According to r²SCAN, monoclinic Y-Cu-Ga compound Y$_{3}$Cu$_{3}$Ga$_{8}$ in C2/m, no. 12 has an average Bader charge of Y of 1.62 e, an average Bader charge of Cu of -0.55 e and an average Bader charge of Ga of -0.40 e. At the r2SCAN+rVV10 level, orthorhombic strontium lanthanum copper telluride (SrLaCuTe$_{3}$) in Cmcm, no. 63 shows an average Bader charge of Sr of 1.50 e, an average Bader charge of La of 1.71 e, an average Bader charge of Cu of 0.14 e and an average Bader charge of Te of -1.12 e. At the r²SCAN level, orthorhombic strontium bismuth fluoride (Sr$_{2}$BiF$_{8}$) in Immm, no. 71 shows an average Bader charge of Sr of 1.74 e, an average Bader charge of Bi of 2.58 e and an average Bader charge of F of -0.76 e. At the r²SCAN level, tetragonal strontium indium germanide (Sr$_{5}$InGe$_{2}$) in I4/mcm, no. 140 shows an average Bader charge of Sr of 1.25 e, an average Bader charge of In of -2.47 e and an average Bader charge of Ge of -1.89 e. At the r2SCAN+U level, Zn3Mn2O7 in Cmc21 shows an average Bader charge of Zn of 1.37 e, an average Bader charge of Mn of 2.02 e and an average Bader charge of O of -1.16 e. According to r²SCAN, hexagonal Ta$_{5}$Si$_{3}$N in P6$_{3}$/mcm, no. 193 has an average Bader charge of Ta of 1.11 e, an average Bader charge of Si of -1.28 e and an average Bader charge of N of -1.74 e. According to r²SCAN, orthorhombic Nb-Ru-Pd compound Nb$_{5}$Ru$_{6}$Pd in Immm, no. 71 has an average Bader charge of Nb of 1.27 e, an average Bader charge of Ru of -0.96 e and an average Bader charge of Pd of -0.58 e. According to r2SCAN+rVV10, monoclinic C$_{8}$H$_{15}$F$_{3}$N$_{4}$O$_{4}$ in P2$_{1}$, no. 4 has an average Bader charge of C of 1.00 e, an average Bader charge of H of 0.29 e, an average Bader charge of O of -1.28 e, an average Bader charge of N of -1.29 e and an average Bader charge of F of -0.68 e.